PBEsol run on fcc silver finished: compression modulus = 119 GPa [measured: bulk modulus 103.6 GPa (fcc, 298 K)]